Computed values

vacant Si site near the interface between a pseudomorphic Si0.75Ge0.25 layer and its Si(001) substrate, 2.0 Å into Si from interface 1, 4-fold Si-coordinated site by HSE (remark: one site in one model; a nearby site is lower; a lower state of another sort isn't counted; this method missed its lab check; includes rebonding) -> defect level above the Si0.75Ge0.25 VBM for a change of charge from -1 to -2 with atoms frozen in the initial-state geometry 0.97 eV, reorganisation energy released in charge state -2 after vertical charge transition from -1 0.36 eV, defect level above the Si0.75Ge0.25 VBM for a change of charge from -2 to -1 with atoms frozen in the initial-state geometry 0.45 eV, reorganisation energy released in charge state -1 after vertical charge transition from -2 0.16 eV, offset ΔQ of the potential energy minima in the configuration coordinate diagram, -1/-2 6.9 amu^½ Å
a Si dangling bond (backed by two Si and one O) near the interface of SiO2 on Si0.75Ge0.25(001) strained to Si, 0.8 Å into the Si0.75Ge0.25 from interface 2 by HSE (remark: one site in one model; one charge is only metastable; this method failed its lab check on Si and SiC) -> defect level above the Si0.75Ge0.25 VBM for a change of charge from -1 to 0 with atoms frozen in the initial-state geometry 0.66 eV, reorganisation energy released in charge state 0 after vertical charge transition from -1 0.39 eV, offset ΔQ of the potential energy minima in the configuration coordinate diagram, 0/-1 6.1 amu^½ Å